Calculations on Bi substituting for Cu in Cu2HgSiSe4 (Pmn21) (1 in 8) with r2SCAN+D3(BJ) yield an energy of substitution of 2.14 eV. With BEEF-vdW, we obtain for neutral interstitial S (S_i) in monoclinic InY4S2 (P2_1/m) (28 atoms per supercell, pure elements as reference) (remark: doubtful: it includes the strain energy of another functional's geometry) a ΔEf of -1.91 eV. Calculations on substitutional Pb on the In site (Pb_In) in monoclinic In2Ba2O5 (C2/c) (1 of 8 replaced) with DFT (r2SCAN) yield an energy of substitution of 1.96 eV. Calculations on triclinic AuK2I3Br2 (P-1) with mBEEF (remark: doubtful) yield a me* of 0.13 m_0. Calculations on the (100) monoclinic Sn2CaK2S4 surface (C2/m) (6.5-Å-thick slab) with hybrid DFT (HSE06) yield a theoretical band-gap energy of 2.29 eV. Calculations on the (010) orthorhombic BaO3 surface (Aea2) (10.7-Å-thick slab) with optB88-vdW yield an electron affinity (EA) of 2.53 eV. Calculations on a sheet of Ti2Sn3S6Se4 (C2/m) (2 layers) with HSE06+D3(BJ) yield a work function of 6.15 eV. Calculations on ScHf2Zr3N6 (C2/m) with DFT (PBEsol) yield a lowest zone-center optical phonon frequency (negative if imaginary) of 119.4 cm^-1. Calculations on the (11-20) trigonal NiCo2TaSi5 surface (P3m1) (7.6-Å-thick slab) with DFT (PBEsol) yield a work function of 4.79 eV. Calculations on MoWNi4Si6 (Pm) with PET-OMat-S (machine-learned potential) yield a transverse elastic wave velocity in the polycrystal of 3.585 km/s and a Debye temperature from elastic constants of 505.4 K. Calculations on orthorhombic Al2ZnO4 (Cmcm) with DFT (r2SCAN) yield a ΔEf of -2.78 eV/atom. Measurements on Al2ZnO4 (cubic, Fd-3m) find a formation enthalpy of -2071.1 kJ/mol (298 K). With DFT (r2SCAN), we obtain for rhombohedral WLiNa2O3F3 (R3) a me* of 3.44 m_0. With DFT (r2SCAN), we obtain for the (100) tetragonal Al4Ni2PtIr surface (I4mm) (10.1-Å-thick slab) a work function of 4.93 eV. With DFT (PBEsol), we obtain for substitutional B on the Al site (B_Al) (site 3 of 3) in tetragonal Al5GaP6 (P-4m2) (1 of 20 replaced) an energy of substitution of 1.57 eV. Calculations on orthorhombic Mg6ZnBeS8 (Amm2) with DFT (r2SCAN) yield a me* of 0.33 m_0. Calculations on triclinic YNa2KBr5Cl (P1) with hybrid DFT (HSE06) yield a theoretical density of 3.055 g/cm3, an average nearest-neighbour interatomic distance of 2.818 angstrom, a lattice constant a of 7.453 angstrom, a unit-cell edge length b of 7.490 angstrom, a unit-cell parameter c of 8.016 angstrom and a Cl–neighbour distance averaged over the 4 closest atoms of 2.889 angstrom.